First-principles data

With HSE06 on r²SCAN geometries, we obtain for a Zn atom (bonded to 4 O; 2.88 Å from the defect) at an O vacancy holding two H (charge +2; as one H on metal and a hydroxyl; the missing O was bonded to 1 In and 3 Zn; nearest metals Zn at 1.9 Å, Zn at 2.0 Å, In at 2.2 Å, Zn at 2.2 Å and Zn at 2.8 Å) in amorphous In-Zn-O with In:Zn = 1:2 (remark: such values missed their lab check; a learned potential made the glass) a nuclear quadrupole coupling constant C_Q of ⁶⁷Zn of 35.7 MHz.
With LAK on r²SCAN geometries, we obtain for a Zn atom (bonded to 4 O at 1.94 to 2.03 Å) in amorphous Ga-Zn oxide (Ga:Zn = 1:5) (defect-free, quenched sample 4) (remark: such values missed their lab check; a learned potential made the glass) a nuclear quadrupole coupling constant C_Q of ⁶⁷Zn of 18.7 MHz.
Calculations on a Zn atom (bonded to 4 O and 1 H; to 4 O without the defect; 1.73 Å from the defect) at interstitial H (charge -1; as H on metal; nearest metals Zn at 1.6 Å, Zn at 1.7 Å, Ga at 2.5 Å, Zn at 2.5 Å and Ga at 3.0 Å) in a-In–Ga–Zn–O with cation ratio In:Ga:Zn = 2:1:3 with LAK on r²SCAN geometries (remark: such values missed their lab check; a learned potential made the glass; usually not the lowest form at this charge) yield a nuclear quadrupole coupling constant C_Q of ⁶⁷Zn of -19.9 MHz.
With r²SCAN with semicore states, we obtain for a Zn atom (bonded to 4 O at 1.96 to 2.00 Å) in amorphous Ga-Zn-O with Ga:Zn = 1:2 (undefected host, quenched structure no. 6) (remark: such values missed their lab check; a learned potential made the glass) a nuclear quadrupole coupling constant C_Q of ⁶⁷Zn of -11.6 MHz.